## Hf6MoIr5 (Cmmm)
r²SCAN results
ε_1 at 633 nm: 6.1
ε_2 at 633 nm: 19

## Cu5Ga4 (P-1)
r²SCAN results
average Bader charge of Cu: -0.10 e
average Bader charge of Ga: 0.12 e

## Rb2MnSe2 (Ibam)
r²SCAN+rVV10 results
EFG V_zz (Rb): -2.35 ×10²¹ V/m²
Rb quadrupolar asymmetry parameter η_Q: 0.15
magnitude of C_Q(Rb): 7.60 MHz
highest Rb NQR frequency: 3.81 MHz
EFG V_zz (Mn): -1.52 ×10²¹ V/m²
Mn quadrupolar asymmetry parameter η_Q: 0.16

## V5Zn2C3 (R-3m)
r²SCAN results
reflectivity at 450 nm: 50 %
reflectivity at 550 nm: 53 %
reflectivity at 633 nm: 55 %
reflectivity at 650 nm: 55 %

## Pd7ZnP2Te2 (I4/mmm)
r²SCAN results
average atomic basin volume of palladium from Bader analysis: 17.2 Å^3
average atomic basin volume of zinc from Bader analysis: 11.7 Å^3
average atomic basin volume of phosphorus from Bader analysis: 16.3 Å^3
average atomic basin volume of tellurium from Bader analysis: 26.1 Å^3

## BaPuF5 (P4/mmm)
r²SCAN+U results
net magnetization: 0.00 μ_B/atom

## Ba2InGe2 (C2/m)
r²SCAN results
Ge 4s orbital occupancy per atom: 1.5
Ge 4s-band center vs. E_F (occupied states): -8.06 eV
Ge 4p orbital occupancy per atom: 3.3
Ge 4p-band center vs. E_F (occupied states): -2.03 eV

## Ag2CdGeTe3Se (Cm)
r²SCAN+rVV10 results
m_e*: 0.09 m₀

## LaY5Se6 (C2/m)
r²SCAN results
average atomic basin volume of lanthanum from Bader analysis: 22.9 Å^3
average atomic basin volume of yttrium from Bader analysis: 16.4 Å^3
average atomic basin volume of selenium from Bader analysis: 31.8 Å^3

## Ca3Pu2ZrN6 (C2/m)
r²SCAN results
average atomic basin volume of calcium from Bader analysis: 12.2 Å^3
average atomic basin volume of plutonium from Bader analysis: 16.6 Å^3
average atomic basin volume of zirconium from Bader analysis: 11.4 Å^3
average atomic basin volume of nitrogen from Bader analysis: 15.5 Å^3

## Cs2MgNiCl6 (P-3m1)
r²SCAN+U+rVV10 results
m_e*: 16.00 m₀

## ScIrGa4Al (P4/mmm)
r²SCAN results
cell volume per atom: 17.0 Å^3/atom

## LaPd2SnSb (P4/nmm)
r²SCAN results
ρλ along the worst axis: 25.6 ×10⁻¹⁶ Ω m²

## NiMnP2O7 (C2)
r²SCAN+U results
electron effective mass m_e* at 31° from a: 4.3 m₀

## Ni7Pt2Cu (P-1)
r²SCAN results
G: 88.5 GPa
E-modulus: 232 GPa
Poisson's coefficient ν: 0.31
D_calc: 12.2 g cm⁻³
modulus of hydrostatic compression: 201 GPa
universal anisotropy index (5G_V/G_R + K_V/K_R − 6): 0.86

## C10H15N3O5 (P2_1)
r²SCAN+rVV10 results
N 2p orbital occupancy per atom: 3.6
centroid of the occupied N 2p PDOS (E_VBM = 0): -4.81 eV

## rocksalt holmium monotelluride (Fm-3m)
r²SCAN+rVV10 results
average atomic basin volume of holmium from Bader analysis: 17.9 Å^3
average atomic basin volume of tellurium from Bader analysis: 38.2 Å^3

## La2Pt4AuSn3 (P-4m2), 119Sn Mössbauer spectrum
r²SCAN results
mean IS (vs. CaSnO3 or SnO2): 1.61 mm/s

## Zr6RhZn (R-3)
r²SCAN results
average interband dielectric loss factor ε″ over the 800–2500 nm band: 56

## KBaIrH6 (F-43m)
HSE06 results
calculated band gap: 4.37 eV

## Ba4Ga6O12S (I-43m)
r²SCAN results
m_e*: 0.42 m₀

## Sr2ScWO6 (P2_1/c)
r²SCAN+U results
formation energy relative to the convex hull: 0.0 meV per atom
D_calc: 6.40 g cm⁻³

## K2Na2TeS (P4mm)
r²SCAN+rVV10 results
average atomic basin volume of potassium from Bader analysis: 24.2 Å^3
average atomic basin volume of sodium from Bader analysis: 10.1 Å^3
average atomic basin volume of tellurium from Bader analysis: 61.1 Å^3
average atomic basin volume of sulfur from Bader analysis: 48.5 Å^3

## Ba4BiAsBr2 (P2/m)
r²SCAN+rVV10 results
formation energy relative to the convex hull: 38 meV per atom
E_coh per atom: 3.97 eV/atom
D_calc: 5.11 g cm⁻³
formation energy per atom including spin-orbit coupling: -1.780 eV/atom